DFT results

HSE06-D3(BJ)//r²SCAN+rVV10 run on otherwise H-passivated Si(001)-2×1 surface with rebonded SB steps, reaction H2O(g) → OH* + H* (dissociative adsorption) at the two atoms of the upper terrace's last dimer (bare Si and bare Si), 4.73 nm² cell (remark: not checked against measurements) finished: pre-reaction adsorption energy, negative when bound = -0.62 eV, reaction energy ΔE, separated reactants → product = -2.56 eV
HSE06-D3(BJ)//r²SCAN+rVV10 with a CCSD(T) cluster correction run on OH-terminated SiO₂(101) (α-cristobalite, single silanols, 4.9 OH nm⁻²), etch step (*O)SiF3 + CH2F2(g) → *OCH2F + SiF4(g) (CH2F2 breaking the last Si-O back bond; once the site has reacted with 2 HF), 1.63 nm² cell (remark: not checked against measurements) finished: initial-state adsorption energy E_ad (negative for binding) = -0.33 eV, energy of the separated products relative to the separated reactants = -0.01 eV, reaction energy before product desorption (relative to isolated reactants) = -0.43 eV, energy required to desorb the volatile reaction product = 0.42 eV